Simulation summary

When orthorhombic Sr2PdO4 (No. 55) is calculated with PBEsol (remark: doubtful), the m_h* (harmonic average over directions) is 1.592 mₑ.
When HfZrCl4Br4 (P2) is calculated with r2SCAN+D3(BJ) (remark: doubtful), the m_h* (harmonic average over directions) is 2.628 mₑ.
When orthorhombic MgZn2S2Se (No. 44) is calculated with r2SCAN, the m_h* (harmonic average over directions) is 0.511 mₑ.
We ran mBJ on monoclinic La2Si2O7 (No. 12) and found that its m_h* (harmonic average over directions) is 2.931 mₑ.
We ran PBEsol on monoclinic Ge4Sn2STe5 (No. 8) (remark: doubtful: the gap is so narrow that the bands may be inverted) and found that its m_h* (harmonic average over directions) is 0.378 mₑ.
We ran rVV10 on a sheet of Mg2MnCl6 (C2/m) (2 layers) and found that its m_h* (harmonic average over directions) is 1.552 mₑ and its maximum site-projected spin moment is 4.482 Bohr magnetons.
We ran r2SCAN+D4 on monoclinic Cs2Ga2As2O (No. 12) (remark: doubtful) and found that its m_h* (harmonic average over directions) is 0.505 mₑ.
When a 2D sheet of rhombohedral Cu2SnCl6 (No. 148) (1 ML) is calculated with rVV10, the m_h* (harmonic average over directions) is 2.009 mₑ.
When monoclinic ordered Cd0.25Hg0.25Zn0.5Se0.125S0.875 (No. 6) is calculated with PBEsol, the m_h* (harmonic average over directions) is 0.250 mₑ and the mixing energy relative to CdHgZn2S4 and CdHgZn2Se4 in the R3m structure is 0.131 meV per atom.
We ran HSE06 on monoclinic Y4N2STeSe (No. 8) (remark: doubtful) and found that its m_h* (harmonic average over directions) is 0.447 mₑ.
We ran r2SCAN on trigonal RbKNaSb (No. 164) and found that its m_h* (harmonic average over directions) is 0.778 mₑ.
When hexagonal LiBa2CuP2 (No. 187) is calculated with r2SCAN+D3(BJ), the m_h* (harmonic average over directions) is 0.228 mₑ.
When orthorhombic ordered Sr3As0.5P0.5Sb (No. 25) is calculated with PBEsol, the m_h* (harmonic average over directions) is 0.743 mₑ, the largest normal-mode wavenumber at the simulation cell's Brillouin-zone center is 218.3 1/cm and the mixing energy relative to Sr3AsSb and Sr3PSb in the Pmmn structure is 0.968 meV per atom.
We ran GAM on tetragonal Sb2Ga2O4SeS (No. 107) and found that its m_h* (harmonic average over directions) is 0.910 mₑ and its largest normal-mode wavenumber at the simulation cell's Brillouin-zone center is 546.5 1/cm.
When orthorhombic InAlS3 (No. 36) is calculated with TM, the m_h* (harmonic average over directions) is 1.047 mₑ.
When Br4I3Cl (Imm2) is calculated with r2SCAN+D3(BJ), the m_h* (harmonic average over directions) is 1.333 mₑ, the VRH shear modulus G is 4.97 GPa, the polycrystalline Young's modulus (Hill) is 12.86 GPa, the mixing energy relative to BrCl and BrI in the Cmcm structure is -9.815 meV per atom and the polycrystalline Poisson's ratio ν (Hill average) is 0.293.
When rhombohedral GeBi2Se4 (No. 166) is calculated with LDA, the m_h* (harmonic average over directions) is 0.259 mₑ.
When MgZnCd3STe4 (Cc) is calculated with r2SCAN, the m_h* (harmonic average over directions) is 0.471 mₑ and the mixing energy relative to Mg2Cd3STe4 and Zn2Cd3STe4 in the Imm2 structure is 1.336 meV per atom.
We ran optPBE-vdW on MgBrAt (C2/m) (remark: doubtful) and found that its m_h* (harmonic average over directions) is 0.656 mₑ.
When Zn4SeSTe2 (I-4) is calculated with SG4, the m_h* (harmonic average over directions) is 0.259 mₑ, the VRH shear modulus G is 26.26 GPa, the polycrystalline Young's modulus (Hill) is 68.74 GPa, the largest normal-mode wavenumber at the simulation cell's Brillouin-zone center is 292.4 1/cm, the mixing energy relative to Zn2SeTe and Zn2STe in the I-42d structure is 1.136 meV per atom and the polycrystalline Poisson's ratio ν (Hill average) is 0.309.
When a 2D sheet of trigonal Ca2CdI6 (No. 162) (1 ML) is calculated with rVV10, the m_h* (harmonic average over directions) is 0.669 mₑ.
When monoclinic Al3B2P4As (No. 8) is calculated with HISS+SOC (remark: doubtful), the m_h* (harmonic average over directions) is 0.345 mₑ.
We ran LDA on rhombohedral ZnS2C2O6F6 (No. 148) and found that its m_h* (harmonic average over directions) is 3.506 mₑ.
We ran PBEsol on Ba3SrPd4Te4 (C2) (remark: doubtful: the gap is so narrow that the bands may be inverted) and found that its m_h* (harmonic average over directions) is 0.402 mₑ.